Simulation summary

[PET-MAD-S 1.6 (machine-learned potential)] TaW2 [Fd-3m]: G_Hill = 106.4 GPa, E_VRH = 279.7 GPa, elastic constant C11 = 372.1 GPa, elastic constant C12 = 190.0 GPa, elastic constant C44 = 118.1 GPa, polycrystalline Poisson's ratio ν (Hill average) = 0.314
[GGA-PBEsol] MgTiN2 [R-3m]: G_Hill = 163.9 GPa, E_VRH = 391.3 GPa, elastic constant C11 = 482.6 GPa, elastic constant C12 = 104.6 GPa, elastic constant C13 = 80.32 GPa
[LDA] LiH2OCl [Pmma]: G_Hill = 18.61 GPa, E_VRH = 48.05 GPa, polycrystalline Poisson's ratio ν (Hill average) = 0.291, longitudinal wave speed c_L in a polycrystal = 5.647 km/s, polycrystalline transverse sound velocity = 3.067 km/s
[GGA-PBEsol] YCuF6 [R-3]: G_Hill = 22.89 GPa, E_VRH = 48.62 GPa, elastic constant C11 = 41.23 GPa, elastic constant C12 = -11.85 GPa, elastic constant C13 = 19.24 GPa, elastic constant C33 = 69.30 GPa
[Stillinger-Weber (force field)] Cd7STe6 [I-4m2]: G_Hill = 21.64 GPa, E_VRH = 55.92 GPa, elastic constant C11 = 75.35 GPa, elastic constant C12 = 25.25 GPa, elastic constant C13 = 33.65 GPa, elastic constant C33 = 67.90 GPa
[r²SCAN] anatase-type tin(IV) oxide [I4_1/amd]: G_Hill = 55.94 GPa, E_VRH = 150.8 GPa, energy per atom referenced to the Pbca structure = 24.05 meV/atom, polycrystalline Poisson's ratio ν (Hill average) = 0.347, longitudinal wave speed c_L in a polycrystal = 6.263 km/s; vs measured: SnO2 (P42/mnm): shear modulus 101.7 GPa, Young's modulus 263 GPa (298 K), Poisson's ratio 0.29 (298 K); SnO2 (rutile, P42/mnm): longitudinal speed of sound 7.02 km/s
[PET-OMAD-S (machine-learned potential)] AlYCu2 [Fm-3m]: G_Hill = 20.13 GPa, E_VRH = 56.41 GPa, elastic constant C11 = 132.8 GPa, elastic constant C12 = 76.54 GPa, elastic constant C44 = 16.06 GPa, polycrystalline Poisson's ratio ν (Hill average) = 0.401
[PET-OMat-S (machine-learned potential)] CoCu3Al3 [R3m]: G_Hill = 46.35 GPa, E_VRH = 123.2 GPa, elastic constant C11 = 183.8 GPa, elastic constant C12 = 97.59 GPa, elastic constant C13 = 66.52 GPa, elastic constant C33 = 256.0 GPa
[MACE-MPA-0 (machine-learned potential)] Mo2CrPdN [P4/mmm]: G_Hill = 83.72 GPa, E_VRH = 225.2 GPa, elastic constant C11 = 478.8 GPa, elastic constant C12 = 152.0 GPa, elastic constant C13 = 159.5 GPa, elastic constant C33 = 315.3 GPa
[MACE-MPA-0 (machine-learned potential)] La4HfZrO10 [Amm2]: G_Hill = 29.91 GPa, E_VRH = 82.66 GPa, polycrystalline Poisson's ratio ν (Hill average) = 0.382, longitudinal wave speed c_L in a polycrystal = 5.237 km/s, polycrystalline transverse sound velocity = 2.290 km/s, Θ_D (elastic) = 294.2 K
[SevenNet-0 (machine-learned potential)] CaMnF6 [Fm-3m]: G_Hill = 19.74 GPa, E_VRH = 53.12 GPa, elastic constant C11 = 128.9 GPa, elastic constant C12 = 21.37 GPa, elastic constant C44 = 8.53 GPa, polycrystalline Poisson's ratio ν (Hill average) = 0.345
[PET-OMAD-S+D3(BJ) (machine-learned potential)] In2SeS [P21/m]: G_Hill = 16.85 GPa, E_VRH = 43.52 GPa, polycrystalline Poisson's ratio ν (Hill average) = 0.291
[PET-OMat-S (machine-learned potential)] Ba2EuSb2 [P-3m1]: G_Hill = 11.26 GPa, E_VRH = 29.57 GPa, elastic constant C11 = 41.83 GPa, elastic constant C12 = 23.02 GPa, elastic constant C13 = 17.10 GPa, elastic constant C33 = 40.26 GPa
[EAM (force field)] Ta4Co3 [P6/mmm]: G_Hill = 44.37 GPa, E_VRH = 121.5 GPa, elastic constant C11 = 247.7 GPa, elastic constant C12 = 126.0 GPa, elastic constant C13 = 86.23 GPa, elastic constant C33 = 295.3 GPa
[GGA-PBEsol] HgInPSe [R3m]: G_Hill = 22.40 GPa, E_VRH = 59.59 GPa, elastic constant C11 = 91.05 GPa, elastic constant C12 = 39.80 GPa, elastic constant C13 = 39.38 GPa, elastic constant C33 = 109.2 GPa
[PET-OMat-S (machine-learned potential)] BaYSi4 [P6/mmm]: G_Hill = 21.09 GPa, E_VRH = 56.83 GPa, elastic constant C11 = 86.80 GPa, elastic constant C12 = 71.65 GPa, elastic constant C13 = 36.35 GPa, elastic constant C33 = 98.39 GPa
[SevenNet-l3i5 (machine-learned potential)] cadmium orthogermanate [Pbam]: G_Hill = 49.24 GPa, E_VRH = 133.3 GPa, polycrystalline Poisson's ratio ν (Hill average) = 0.354, longitudinal wave speed c_L in a polycrystal = 5.538 km/s, polycrystalline transverse sound velocity = 2.635 km/s, Θ_D (elastic) = 384.5 K
[PET-OMAD-S (machine-learned potential)] Sr2MgSe3 [P-3m1]: G_Hill = 27.81 GPa, E_VRH = 70.21 GPa, elastic constant C11 = 81.19 GPa, elastic constant C12 = 32.22 GPa, elastic constant C13 = 33.13 GPa, elastic constant C33 = 83.86 GPa
[r2SCAN+D3(BJ)] C20H28Cl2O4 [P2_1/c]: G_Hill = 4.38 GPa, E_VRH = 11.54 GPa, polycrystalline Poisson's ratio ν (Hill average) = 0.317
[PET-OMAD-S (machine-learned potential)] Ge2CuS3 [P-3m1]: G_Hill = 23.79 GPa, E_VRH = 65.42 GPa, elastic constant C11 = 122.4 GPa, elastic constant C12 = 71.75 GPa, elastic constant C13 = 69.10 GPa, elastic constant C33 = 122.1 GPa
[PET-OMat-S (machine-learned potential)] V2TaC2 [C2/c], same cell size and shape as Zr2TaC2: G_Hill = 59.27 GPa, E_VRH = 107.1 GPa, polycrystalline Poisson's ratio ν (Hill average) = -0.097, longitudinal wave speed c_L in a polycrystal = 3.978 km/s, polycrystalline transverse sound velocity = 2.934 km/s, Θ_D (elastic) = 383.2 K
[GGA-PBEsol] MnPbF6 [P-1], on the lattice of MnSnF6: G_Hill = 11.01 GPa, E_VRH = 22.79 GPa, maximum local spin moment = 2.487 Bohr magnetons, polycrystalline Poisson's ratio ν (Hill average) = 0.035, longitudinal wave speed c_L in a polycrystal = 2.124 km/s, polycrystalline transverse sound velocity = 1.475 km/s
[PET-OMAD-S (machine-learned potential)] Ba4As2S [Fd-3m]: G_Hill = 8.46 GPa, E_VRH = 23.04 GPa, elastic constant C11 = 35.20 GPa, elastic constant C12 = 24.18 GPa, elastic constant C44 = 11.27 GPa, polycrystalline Poisson's ratio ν (Hill average) = 0.362
[MEAM (force field)] FeCo7 [Fmmm]: G_Hill = 80.61 GPa, E_VRH = 213.7 GPa, energy per atom referenced to the Fm-3m structure = -2.04 meV/atom, polycrystalline Poisson's ratio ν (Hill average) = 0.325, longitudinal wave speed c_L in a polycrystal = 5.987 km/s, polycrystalline transverse sound velocity = 3.046 km/s